First-principles data

The initial uptake of bis(ethylcyclopentadienyl)ruthenium with no inhibitor on Ru(0001), with a quarter layer of O in hcp hollows (2×2) versus methylated amorphous SiO2 (a model of SiOCH), with 2.8 Si-CH3 and 1.4 OH per nm² (precursor partial pressure 10 Pa) was studied in transition-state theory on rev-vdW-DF2//r2SCAN+rVV10 (no better than guessing on published processes) (remark: this method missed its lab check on sticking probabilities; first steps on ideal surfaces, not a film's selectivity; one patch of a glass that a learned potential made; the slab may have a lower form; this approach missed its lab check on selectivity; uptake on O-covered Ru may be too high; uptake on SiOCH may be too high), where its log10 of the uptake rate on O-covered Ru over that on SiOCH (250 °C) equals 17.8 and its log10 of the uptake rate on O-covered Ru over that on SiOCH (350 °C) equals 15.0.